crystal, space group, theory, "sizes of spin moments (with spin-orbit coupling, Fe) [μB]"
ytterbium iron germanide YbFeGe, "C2/m, #12", DFT-r2SCAN, 2.77